* NiCu8In5 [Amm2]: MACE-MPA-0 (machine-learned potential) volume per atom 15.6 Å^3/atom
* Sc2Ti2PSb [I4mm]: r2SCAN+rVV10 density of states within about 0.2 eV of the Fermi energy 0.947 states/eV per atom
* Cu$_2$Te [Cmcm]: r2SCAN+D3(BJ) maximum first-shell bond length around tellurium 2.542 Å
* U$_2$KTe$_6$ [Immm], +0.75% [001] uniaxial strain: PBEsol+SOC density of states within about 0.2 eV of the Fermi energy 1.323 states/eV per atom, maximum local spin moment 1.597 μB, maximum absolute site-resolved orbital moment m$_{orb}$ 2.297 μB